Computed values

Ru(dmbd)(CO)3/H2 thermal ALD process for Ru on Ru(10-15), doses: 10 Pa for 2 s then 100 Pa for 10 s, with 5 s purges, dmbd: 2,3-dimethylbutadiene by a mean-field microkinetic model on r²SCAN+rVV10//rev-vdW-DF2 (worse than guessing on published processes) (remark: this model missed its lab check; every site acts as a step edge in the model; the precursor already loosens a ligand as it lands; the model has no sink for the precursor's carbon, so any that stays limits growth) => lower bound of the atomic layer deposition temperature window, scanned over 50–400 °C 75 °C